Computed values

Na<sub>2</sub>MgGeTe<sub>4</sub> (space group I-4)
functional: DFT (r2SCAN)
net moment: 0.0 μB per atom

lanthanum bismuth sulfide LaBi<sub>3</sub>S<sub>6</sub> (space group P2<sub>1</sub>/m), light: 520, lifetime: 1, gap: HSE06, bands: semilocal
functional: AMSET (on r2SCAN's bands)
mobility of electrons in the cell: 14.3 cm²/(V s)
mobility of holes in the cell: 5.7 cm²/(V s)

lutetium vanadium oxide Lu<sub>2</sub>V<sub>2</sub>O<sub>7</sub> (space group P-1)
functional: r2SCAN+U
density: 6.10 g/cm³
energy above competing phases: 58 meV/atom

rubidium cobalt chromium fluoride RbCoCrF<sub>6</sub> (space group C2/m)
functional: r2SCAN+U
largest atomic moment: 2.63 μB
magnetisation: 0.00 T
lead of parallel spins over the best other order: -7 meV per magnetic atom